Calculated properties

We ran transition-state theory on r2SCAN+rVV10 (no better than guessing on published processes) on the initial uptake of methoxo(methyl)bis(methylcyclopentadienyl)hafnium after the inhibitor butylphosphonic acid (100 Pa; a full layer wherever it stays) on clean Cu(111) surface versus an a-SiO2 surface with 4.1 OH groups per nm² (under 10 Pa of precursor) (remark: this method missed its lab check on sticking probabilities; first steps on ideal surfaces, not a film's selectivity; one patch of a glass that a learned potential made; the limits are for a further step that takes 1 s or no time; the reference surface relaxed to a lower form; the slab has a lower form; this approach missed its lab check on selectivity; uptake on Cu(111) is rough; uptake on SiO2 is rough) and found that its lower limit of log10 r_uptake(Cu(111)) − log10 r_uptake(SiO2) at 150 °C is -32.8, its lower limit of log10 r_uptake(Cu(111)) − log10 r_uptake(SiO2) at 250 °C is -28.7, its lower limit of log10 r_uptake(Cu(111)) − log10 r_uptake(SiO2) at 350 °C is -26.0, its maximum log10 ratio of uptake rates, Cu(111) over SiO2, at 150 °C (upper bound) is -25.1, its maximum log10 ratio of uptake rates, Cu(111) over SiO2, at 250 °C (upper bound) is -20.0 and its maximum log10 ratio of uptake rates, Cu(111) over SiO2, at 350 °C (upper bound) is -16.5.